Simulation summary

At the PBEsol+DMFT level, GaCo2Y2 (Immm) shows a largest persistent d-electron local moment in the paramagnet of 0.242 Bohr magnetons, a largest instantaneous d-shell magnetic moment of 1.454 Bohr magnetons and a m*/m_band of 1.348.